La3Al2 [P4/mbm] was studied in PET-OMat-S (machine-learned potential), where its isotropic shear modulus μ (Hill approximation) equals 16.83 GPa, its Young's modulus (Voigt–Reuss–Hill average) equals 44.67 GPa, its elastic stiffness coefficient c11 equals 55.39 GPa, its elastic stiffness coefficient c12 equals 44.00 GPa, its elastic stiffness coefficient c13 equals 29.89 GPa and its elastic stiffness coefficient c33 equals 70.25 GPa. Within SevenNet-l3i5 (machine-learned potential), a Sn dopant on an As site in BaCu₄As₂ [R3̄m] (1 in 8) is found to have a substitution energy E_sub of 0.50 eV. Within rVV10, the (112̄0) surface of CoCu₅Sn₆ [R3̄] (10.6 Å film) (remark: doubtful) is found to have an average DOS within approximately ±0.2 eV of the Fermi level of 0.634 states/eV per atom. The (110) surface of CrCoB [Fmmm] (5.3 Å film) was studied in r²SCAN (remark: doubtful), where its ⟨dNN⟩ equals 2.065 Å, its slab thickness between the outermost nuclei equals 4.890 Å and its minimum nearest-neighbour distance equals 1.965 Å. Within SevenNet-0 (machine-learned potential), a neutral vacant P site (10-fold site) in Ni₁₂P₅ [P1̄] (34-atom cell, P-rich) is found to have an E_f of 2.46 eV. Within HSE06, the (101) surface of Sc₄Rh₅In [P4/mmm] (12.6 Å film) is found to have an electron work function of 3.27 eV. Li2Ba2PSb [P-6m2] was studied in PET-OMat-S (machine-learned potential), where its cell volume per atom equals 29.1 Å^3/atom. Within HSEsol, the (100) surface of SrFeB [P4/nmm] (5.5 Å film) is found to have a calculated bandgap energy of 0.00 eV. Within HSE06, the (010) surface of NbNiGe [Pnma] (5.6 Å film) is found to have a calculated bandgap energy of 0.00 eV. Within PBEsol, ZrTi₂WC₄ [C2/m] is found to have an average DOS within approximately ±0.4 eV of the Fermi level of 0.309 states/eV per atom, an isotropic shear modulus μ (Hill approximation) of 203.7 GPa, a Young's modulus (Voigt–Reuss–Hill average) of 494.0 GPa, a Poisson's ratio (Hill) of 0.213, a longitudinal sound speed in the polycrystalline material of 8.250 km/s and an aggregate shear-wave velocity VS of 4.983 km/s. Na₃VBr₆ [C2] was studied in HSEsol (remark: doubtful), where its calculated largest energy gap near the Fermi level equals 2.609 eV. The (100) surface of NaLiZnO₂ [C2/m] (10.5 Å film) was studied in r2SCAN+D3(BJ), where its γ_surf equals 0.77 J m⁻². Within HSE06, Sc₂AgAuAl₂ [P3] is found to have an average DOS within approximately ±0.4 eV of the Fermi level of 0.235 states/eV per atom. Within r²SCAN, ordered Ga₀.₅Al₀.₅BP₂ [Cm] is found to have a lattice constant a of 11.61 Å, a lattice constant b of 3.498 Å, a lattice parameter c of 6.250 Å, a mass density of 3.210 g/cc, a ⟨dNN⟩ of 2.078 Å and a ∠(a, c) of the conventional cell of 99.03 degrees. Ir substituting for In in InGaS3 [P61] (1 in 6) was studied in r2SCAN+D3(BJ), where its substitution energy E_sub equals 2.46 eV. A Ti dopant on a Zr site (next to 4 Mg and 8 Zr) in ordered Mg₀.₅Zn₀.₅Zr₂ [P4/mmm] (1 in 16) was studied in MACE-MPA-0 (machine-learned potential) (remark: doubtful: it relaxed to a cell whose proportions differ from the given one's by over 8%), where its substitution energy E_sub equals 0.27 eV.